HfZr12Zn3 (P4/mmm), neutral Zr vacancy defect (site 2 of 5), 32-atom supercell, elemental reference states by optB88-vdW (remark: doubtful: it includes the strain energy of another functional's geometry) => defect formation energy 1.7 eV
Li4IrO5 (I4/m), O-site F (next to 1 Ir and 5 Li), 6.67% F-doped by DFT (r2SCAN) (remark: doubtful: the average over energy may be far from the value at the Fermi level itself, and can even change the other way) => density of states within about 0.4 eV of the Fermi level 0.478 states/eV per atom
Fr2Se (Fm-3m), (110) facet, 11.9 Å thick film by DFT-PBEsol => ionization potential 3.1 eV
Hf5TiN5 (C2/m), neutral N vacancy defect (site 3 of 3), 33-atom supercell, elemental reference states by BEEF-vdW (remark: doubtful: it includes the strain energy of another functional's geometry) => defect formation energy 3.4 eV
RhCo4Al5 (P4/mmm), (101) facet, 11.2 Å thick film by hybrid DFT (HSE06) (remark: doubtful: it includes the strain energy of another functional's geometry) => surface energy 1.8 J/m²
ZrAg4, slab cut parallel to the (001) plane, ~14 Å slab cut parallel to {110} of the cubic parent structure, with Cd occupying the outermost Ag sites by DFT-PBEsol => mean distance to the nearest neighbour 2.878 Å, height between the outermost atoms 13.34 Å, distance from a replaced site to the nearest atom of the rest of the film 2.900 Å
CuAl2-type AgIn2, Ag-site Fe, 1 out of 8 by DFT-PBEsol => substitution energy 0.9 eV
NdRu2Ge2 (I4/mmm) by DFT-PBEsol => energy of formation -0.7 eV per atom